a free-standing (110) film of 6 cation layers cut from tetragonal (P42/nmc) HfO2, indexed on a 3.6 × 3.6 × 5.2 Å cell, with 2 NH3 taken up on each face per 26 Å² cell; PBEsol on r2SCAN+rVV10 geometries (remark: not checked against measurements); energy of the crystal that it was cut from relative to the bulk monoclinic (P21/c) phase: 134.8 meV per cation
vacuum-separated ZrO2 (111) slab containing 8 cation planes and constructed from the nonpolar orthorhombic structure (space group Pbcn), indexed on a 5.0 × 5.6 × 5.2 Å cell, bare; r2SCAN on r2SCAN+rVV10 geometries (remark: not checked against measurements); energy of the crystal that it was cut from relative to the bulk monoclinic (P21/c) phase: 125.9 meV per cation
vacuum-separated Hf0.5Zr0.5O2 (010) slab containing 6 cation planes and constructed from the nonpolar orthorhombic structure (space group Pbcn), indexed on a 4.9 × 5.7 × 5.2 Å cell, Hf and Zr in alternate planes, with 1 H2O taken up on each face per 26 Å² cell; r2SCAN+rVV10 (remark: not checked against measurements); energy of the crystal that it was cut from relative to the bulk monoclinic (P21/c) phase: 131.9 meV per cation